Computed values

crystal & case & theory & remark & energy of molecular adsorption, with negative values meaning bound [eV] \\
\hline
amorphous SiO2 with 4.1×10¹⁴ OH/cm² & HfCl4 adsorbed on a full inhibitor layer of trimethoxy(propyl)silane (bound by Si(nPr)(OMe)3 + H* → SiC5H13O2* + CH4O; 2.8 per nm²), less one molecule per cell,, in-plane cell area 1.45 nm² & rev-vdW-DF2//r2SCAN+rVV10 & not checked against measurements; one patch of a glass that a learned potential made; the slab has a lower form & -1.04 \\
W(110) (clean surface) & tetrakis(tert-butoxo)hafnium adsorbed on a full inhibitor layer of acetic acid (bound by AcOH → C2H3O2* + ½ H2; 7.4 per nm²), in-plane cell area 1.48 nm² & rev-vdW-DF2//r2SCAN+rVV10 & not checked against measurements & -0.62 \\
bare Ru(0001) & tetrakis(dimethylamido)hafnium adsorbed on a full inhibitor layer of trimethoxy(propyl)silane (bound by Si(nPr)(OMe)3 → SiC6H15O3* + ½ H2; 1.9 per nm²), less one molecule per cell,, 1.57 nm² cell & optB88-vdW//r2SCAN+rVV10 & not checked against measurements & -1.62 \\
amorphous HfO2 with 6.7×10¹⁴ OH/cm² & tetrakis(tert-butoxo)hafnium adsorbed on a full inhibitor layer of butanethiol (bound by BuSH + OH* → C4H9S* + H2O; 3.3 per nm²), in-plane cell area 1.19 nm² & rev-vdW-DF2//r2SCAN+rVV10 & not checked against measurements; crowded by its periodic images; one patch of a glass that a learned potential made & -0.95 \\
bare TiN(100) surface & MoCl5 adsorbed on a full inhibitor layer of pivalic acid (bound by tBuCOOH → C5H9O2* + ½ H2; 3.9 per nm²), in-plane cell area 1.78 nm² & rev-vdW-DF2//r2SCAN+rVV10 & not checked against measurements; the adsorbed precursor is ionized, so this holds only at about one per cell; the reference layer relaxed to a lower form & -1.23 \\
bare Cu(111) & tricarbonyl(trimethylenemethane)ruthenium adsorbed on a full inhibitor layer of acetylacetone (enol) (bound by Hacac → C5H7O2* + ½ H2; 2.7 per nm²), 1.48 nm² cell & rev-vdW-DF2//r2SCAN+rVV10 & not checked against measurements; it binds more strongly between the inhibitors & -0.31 \\
Mo(110) (clean surface) & diethyl disulfide adsorbed, in-plane cell area 1.12 nm² & r2SCAN+rVV10 & - & -2.41 \\
a-Si3N4 with an areal density of 4.3 per nm² for NH2 and 4.3 per nm² for NH & HfI4 adsorbed on a full inhibitor layer of acetic acid (bound by AcOH + NH2* → C2H3O2* + NH3; 4.3 per nm²), less one molecule per cell,, in-plane cell area 1.16 nm² & optB88-vdW//r2SCAN+rVV10 & not checked against measurements; one patch of a glass that a learned potential made; the slab has a lower form & -1.77 \\
bare Co(0001) & acetic acid adsorbed, 0.84 nm² cell & optB88-vdW//r2SCAN+rVV10 & not checked against measurements & -0.77 \\
amorphous Ta2O5 with 4.7×10¹⁴ OH/cm² & bis(ethylcyclopentadienyl)ruthenium adsorbed on a full inhibitor layer of (dimethylamino)trimethylsilane (bound by SiMe3(NMe2) + H* → SiC3H9* + C2H7N; 3.9 per nm²), less one molecule per cell,, in-plane cell area 1.27 nm² & ωB97M-V//r2SCAN+rVV10 & not checked against measurements; crowded by its periodic images; one patch of a glass that a learned potential made; the slab has a lower form & -0.81 \\
amorphous Al2O3 with 7.2×10¹⁴ OH/cm² & MoCl5 adsorbed on a full inhibitor layer of trichloro(propyl)silane (bound by Si(nPr)Cl3 + H* → SiC3H7Cl2* + HCl; 2.7 per nm²), less one molecule per cell,, in-plane cell area 1.11 nm² & optB88-vdW//r2SCAN+rVV10 & not checked against measurements; one patch of a glass that a learned potential made; the slab has a lower form & -1.44 \\